Simulation summary

| Formula | Space group | Case | Theory | Lowest zone-center optical phonon frequency (negative if imaginary) [cm⁻¹] |
|---|---|---|---|---|
| TiSi | Cmmm | -2.4% strain applied along the [001] axis | PBE | 129.8 |